Simulation summary

According to HSE06 hybrid DFT, a substitutional Mg impurity at the Ba site in Ba2LaTaO6 (#148) (sublattice concentration 1/6) has a substitutional energy of 2.05 eV. At the r2SCAN+SOC level, BaSn2Ge2 (I4/mmm) shows a density of states within about 0.4 eV of the Fermi energy of 0.354 states/eV per atom. According to HISS, the (1 1 0) Hf2FeIn surface (#123) (film 10.7 angstroms in thickness) has a density of states within about 0.2 eV of the Fermi energy of 0.467 states/eV per atom. According to HSE06 hybrid DFT, CsTlTeSe2 (#12) (remark: doubtful: it includes the strain energy of another functional's geometry) has a heat of formation of -0.56 eV/atom.